First-principles data

CO-precovered Mo(110) (7.1 CO per nm²) with adsorbed CHOH, 1.12 nm² cell by rev-vdW-DF2 => closest C(ads)–Mo(surf) contact 2.15 Å, closest O(ads)–Mo(surf) contact 2.26 Å, intra-adsorbate C–H bond length 1.11 Å, intra-adsorbate C–O bond length 1.46 Å, intra-adsorbate O–H bond length 0.98 Å